Simulation summary

MnAu2Al [Fm-3m]
functional: GGA-PBE
unit cell dimension a: 6.388 Å
ρ: 12.12 g/cm3
mean NN distance: 2.766 Å
minimum distance between any two atoms: 2.766 Å
measured: a = 6.358 Å (Heusler, powder, cooled from 700 C over 6 h, X-ray diffraction)

Hf2S3Se [P3m1], In substituting for Hf (next to 6 S), 1 in 8
functional: MACE-MPA-0+D3(BJ) (machine-learned potential)
substitution energy E_sub: 4.15 eV

sinoite (disilicon dinitride oxide), (010) face, 8.3 Å film
functional: GGA-PBE
theoretical lowest direct bandgap: 3.061 eV

B1 ytterbium telluride(001), 12.5 Å film
functional: r2SCAN+D4
remark: 4f levels left out
valence band maximum below the vacuum level: 4.98 eV

γ-yttrium pyrosilicate(010), 16.2 Å film
functional: GGA-PBE
remark: doubtful: it includes the strain energy of another functional's geometry
γ_surf: 0.93 J/m2

CoFe [R-3m, no. 166]
functional: GGA-PBEsol
remark: doubtful
electronic DOS in a window of about ±0.2 eV centered on the Fermi energy: 1.101 states/eV per atom
spin polarization P close to the Fermi level: -57.50 %

GeBiSbTe4, Hf substituting for Sb in a sheet, 1 in 4
functional: GGA-PBEsol
unit cell dimension a: 4.216 Å
thickness between the outermost atoms: 11.01 Å
average of the 6 shortest interatomic distances from the doping site: 2.888 Å
ΔA_atom/A_atom: -0.060 %

LaPtIn [P-62m], Pb substituting for In, 16.7% Pb
functional: GGA-PBEsol
electronic DOS in a window of about ±0.4 eV centered on the Fermi energy: 0.625 states/eV per atom

IrTe2 (iridium ditelluride) [C2/m, no. 12], (110) face, 9.3 Å film
functional: PET-OMat-S (machine-learned potential)
γ_surf: 0.87 J/m2

TaVC [P3m1], (11-20) surface, 6.0 Å film
functional: WC
remark: doubtful: it includes the strain energy of another functional's geometry
γ_surf: 3.83 J/m2

zinc blende Si0.5Ge0.5(110), 4.0 Å film, hydrogen-capped
functional: HSE
theoretical electronic band gap: 2.90 eV
measured: Si0.5Ge0.5 (alloy, amorphous): optical gap 1.43 eV (film, hydrogenated a-Si,Ge:H, about 50 at.% Ge, magnetron sputtered, Tauc plot)

HfO2 (hafnia), (010) surface slab, about 8 Å thick, with W for the outermost Hf
functional: HSE06@PBE
theoretical electronic band gap: 2.85 eV